{"formula": "Si(100)-(2×1), with one F on each dimer atom", "case": "etch step F2(g) → F (on a further Si) + F (on the site's own Si and its neighbour Si), with the surface's Si-Si parted (the first reaction of F2 near the Si-O back bond of (*O)(*Si)(*SiF)SiF; O inserted in one of its back bonds), 1.18 nm² cell", "xc": "RPBE//r²SCAN+rVV10", "remark": "r2SCAN+rVV10 missed its lab check on barriers; another bond may react more easily", "activation barrier (from the adsorbed state) [eV]": 0.03, "transition-state energy (relative to the separated reactants) [eV]": 0.17, "reverse barrier [eV]": 5.92, "overall barrier (largest rise from any state to a later one) [eV]": 0.17}
{"formula": "α-cristobalite SiO₂(101) with a surface fluorine density of 4.9 nm⁻²", "case": "etch step (*O)3SiF + H2O(g) → (*O)2SiF(OH) + *OH (H2O breaking the Si-O back bond), 1.63 nm² cell", "xc": "HSE06-D3(BJ)//r²SCAN+rVV10 with a CCSD(T) cluster correction", "remark": "r2SCAN+rVV10 missed its lab check on barriers", "activation barrier (from the adsorbed state) [eV]": 1.47, "transition-state energy (relative to the separated reactants) [eV]": 1.21, "reverse barrier [eV]": 0.74, "overall barrier (largest rise from any state to a later one) [eV]": 1.47}